Simulation summary

an optimally tuned hybrid with spin-orbit coupling run on La2Ga3AlN6 (P1) finished: computed band gap = 2.77 eV
r²SCAN run on Pb4In6Zn (I4/mmm) finished: computed band gap = 0.00 eV